DFT results

At the HSE06+BSE level, Mg2Nb2O7 [C2/m] shows a binding energy of the lowest Q = 0 exciton of 1.148 eV, a photon energy of the first optically allowed exciton resonance of 3.961 eV and an index of refraction at 589 nm (excitons included) of 2.034.
At the HSE06+BSE level, LuF3 [Pm-3m] (initialized in the R-3c phase) (remark: doubtful) shows a binding energy of the lowest Q = 0 exciton of 4.141 eV, a photon energy of the first optically allowed exciton resonance of 5.107 eV and an index of refraction at 589 nm (excitons included) of 1.504. As measured, LuF3 (Pnma) has a refractive index of 1.525 (at 589 nm, only one index listed).
According to HSE06+BSE, YKSeTe [R3m] has a binding energy of the lowest Q = 0 exciton of 0.507 eV and a photon energy of the first optically allowed exciton resonance of 2.567 eV.
At the HSE06+BSE level, Na3SbS4 [I-43m] shows a binding energy of the lowest Q = 0 exciton of 0.673 eV.
According to HSE06+BSE, orthorhombic BaF2 [Pnma] has a binding energy of the lowest Q = 0 exciton of 1.282 eV, a photon energy of the first optically allowed exciton resonance of 7.865 eV and an index of refraction at 589 nm (excitons included) of 1.638. In the lab, it shows a refractive index of 1.518 (at 589 nm, 9-coordinate polymorph).
At the HSE06+BSE level, Ba2SrCaC4O12 [Pm] shows a binding energy of the lowest Q = 0 exciton of 2.532 eV and an index of refraction at 589 nm (excitons included) of 1.739.
At the HSE06+BSE level, AuRbSe2O8 [P-1] shows a binding energy of the lowest Q = 0 exciton of 2.439 eV and a photon energy of the first optically allowed exciton resonance of 2.808 eV.
According to HSE06+BSE, Ti2HfO6 [Cm] has a binding energy of the lowest Q = 0 exciton of 0.661 eV and an index of refraction at 589 nm (excitons included) of 2.386.